First-principles data

At the RPBE level, VTiTaHfSi8 in Cm (remark: doubtful: it includes the strain energy of another functional's geometry) shows an enthalpy of mixing ΔH_mix from the Cm end members Hf2TiVSi8 and Ta2TiVSi8 of 1.250 meV per atom.